DFT results

| crystal | symmetry | system | theory | substitutional energy [eV] |
|---|---|---|---|---|
| BaLaPd2Sb2 | P-3m1 | substitutional P on the Sb site (PSb), 1 out of 8 | PET-OMat-S (machine-learned potential) | -0.2 |